Calculated properties

Q: What does TM give for a (001)-oriented CaGaAl2 surface in #62 (11.3 Å slab)?
A: The calculated VBM–CBM gap is 0.00 eV.

Task: estimate the PBEsol+DMFT result for a (100)-oriented Co7Ge3 surface in #12 (12.0 Å slab).
Answer: calculated VBM–CBM gap 0.00 eV

Task: estimate the HISS result for a (110)-oriented Rh2CuAl3 surface in #123 (8.3 Å slab).
Answer: calculated VBM–CBM gap 0.00 eV

Task: estimate the HSEsol result for HfZr5C2P2 in Amm2.
Answer: calculated VBM–CBM gap 0.00 eV

Task: estimate the r²SCAN result for a 2D slab of Zr2SSe2Te in #8 (2L) (remark: doubtful: the gap is so narrow that the bands may be crossed or inverted).
Answer: calculated VBM–CBM gap 0.12 eV

Task: estimate the MGGAC result for a (100) surface slab of Pd7Cu5 (~7 Å thick ({10-10} of the parent hexagonal lattice), outermost Cu replaced by Ni).
Answer: calculated VBM–CBM gap 0.00 eV

Q: What does LDA give for a (110)-oriented Ti2FePtSb2 surface in #122 (4.3 Å slab) (remark: doubtful: the gap is so narrow that the bands may be crossed or inverted)?
A: The calculated VBM–CBM gap is 0.13 eV.

Task: estimate the LDA result for BaPd2P4 in #139.
Answer: calculated VBM–CBM gap 0.00 eV